Simulation summary

Within r2SCAN+D3(BJ), stannic sulfide (space group R3̄m) (+0.8% biaxial strain parallel to (0001)) is found to have a lowest optical phonon at the zone centre (negative if imaginary) of 23.43 cm⁻¹. Within PBEsol, Zn₂ScHf (space group Fm3̄m) is found to have a bulk modulus of 104 GPa.